DFT results

Within r2SCAN, tetragonal AgK2F5 in P4/mmm is found to have a largest atomic moment of 0.76 μB and a magnetisation of 0.00 T.

tetragonal V2Eu3O7 in I4/mmm was studied in r2SCAN, where its largest atomic moment equals 6.61 μB, its magnetisation equals 1.37 T and its size of the spin polarisation at Fermi level equals 61 %.

RbTaReO6 in Cm was studied in r²SCAN+rVV10, where its largest atomic moment equals 0.53 μB and its magnetisation equals 0.09 T.

Within r²SCAN+rVV10, MnU2O6 in Immm is found to have a largest atomic moment of 4.29 μB, a magnetisation of 0.00 T and a lead of parallel spins over the best other order of -3 meV per magnetic atom.

Within r2SCAN, rhombohedral Rh4Li3O8 in R-3m is found to have a largest atomic moment of 0.19 μB, a magnetisation of 0.08 T, a size of the spin polarisation at Fermi level of 87 % and a lead of parallel spins over the best other order of 7 meV per magnetic atom.

Within r2SCAN, tetragonal Mn2YGeSi in I4mm is found to have a largest atomic moment of 3.36 μB, a magnetisation of 0.00 T, a size of the spin polarisation at Fermi level of 0.0 % and a lead of parallel spins over the best other order of -44 meV per magnetic atom.

Within r2SCAN, orthorhombic HgGdSb2 in C2221 is found to have a largest atomic moment of 7.11 μB, a magnetisation of 0.00 T, a size of the spin polarisation at Fermi level of 0.0 % and a lead of parallel spins over the best other order of -13 meV per magnetic atom.

Within PBE, orthorhombic Ta3GdO2N4 in Amm2 is found to have a largest atomic moment of 6.77 μB, a magnetisation of 0.46 T, a size of the spin polarisation at Fermi level of 26 % and a lead of parallel spins over the best other order of 38 meV per magnetic atom.